HSE06 run on HfTiGe2O8 (I-4, no. 82) (remark: doubtful: it includes the strain energy of another functional's geometry) finished: mixing enthalpy with respect to I41/a HfGeO4 and I41/a TiGeO4 = 14.27 meV/atom